Computed values

When a surface Al atom (bonded to 3 O, and to F of the adsorbate; 0.7 Å above the adsorbate-free surface's top heavy atom; one of 2 alike) beside reacted MoF6 (split into F4Mo (on Al and O) and 2 × F (on Al)) on clean (0001)-oriented α-Al2O3 surface (surface coverage 0.73 nm⁻²) is calculated with r²SCAN ΔSCF on r²SCAN+rVV10 geometries (remark: its lab check passed, but had no case like this; its calibration, in a metal, may not carry over; other products may be lower), the Al 2p3/2 XPS peak position on a binding-energy scale zeroed at the adsorbate-free surface's vacuum level and calibrated with one measured line is 78.88 eV.